First-principles data

zirconium monotelluride in R-3m was studied in r²SCAN, where its formation energy equals -0.90 eV per atom.
The (001) surface of Cr4Nb9S16 in C2 was studied in r²SCAN, where its work function equals 3.94 eV.
Sc4Ti9C11 in C2/m was studied in r²SCAN, where its net magnetic moment equals 0.04 μB per atom.
LiZnScO3 in Pnma was studied in r2SCAN+rVV10, where its formation energy equals -2.70 eV per atom.
Within HSE06+D3, Cd2Sn3S8 in R-3m is found to have a theoretical least direct gap of 1.66 eV, a theoretical band gap with spin-orbit coupling of 1.66 eV, a density of 4.79 g/cm³ and an energy above competing phases of 74 meV/atom.
Within r²SCAN, a (112)-oriented LaNiPdP2 surface in P4/nmm (no spin) is found to have a work function of 3.86 eV.
Within r2SCAN+rVV10, a (10-17)-oriented RbYO2 surface in R-3m is found to have a surface energy of 0.81 J/m².
NaCa4B3N6 in R-3m was studied in r²SCAN, where its formation energy equals -1.30 eV per atom.